Simulation summary

We ran rev-vdW-DF2 on a heterobilayer of SnSSe over ZrSe₂, stacked AbC BaC, with atomic planes S, Sn, Se from the bottom up in the upper layer (sites lettered from the bottom, anions in capitals, strained to a common lattice) (remark: not checked against measurements; sensitive to the choice of valence shells) and found that its stacking energy ΔE_stack relative to the AbC AcB registry is 11.27 meV per unit cell and its d_int (distance between the layers' facing atomic planes) is 3.007 angstrom.